Calculated properties

Calculations on MoBr4(ads) → MoBr3(ads) + Br(ads) on Mo(110) at a C2H5 precoverage of 3.6 nm⁻² (1.12 nm² cell) with harmonic transition-state theory on optB88-vdW//rev-vdW-DF2 (remark: the same calculation in rev-vdW-DF2 missed its lab check on clean surfaces' barriers; the saddle has no imaginary mode on a rigid slab; an earlier saddle may be higher; may be too fast, as any rise to the separated fragments isn't counted; further bonds break past the saddle) yield a base-10 logarithm of the reaction probability per incident gas molecule at 300 °C, if not blocked by the layer of 0.0.
With harmonic transition-state theory on rev-vdW-DF2, we obtain for the step HCOOH* → COOH* + H* on DMBD-precovered Ru(10-15) (1.2 DMBD/nm²) (1.69 nm² cell, dmbd: 2,3-dimethylbutadiene) (remark: this method missed its lab check on clean surfaces' barriers; any barrier to entering the layer is left out) a base-10 logarithm of the reaction probability per incident gas molecule at 300 °C, if not blocked by the layer of 0.0.